DFT results

Formula & Symmetry & Functional & Mean Ru-site bond distance (CN = 10) [Å] \\
\hline
RuCu$_4$Al$_5$ & C2/m & r2SCAN & 2.554 \\
RuCo$_2$NiGe$_4$ & Pm & PBEsol & 2.625 \\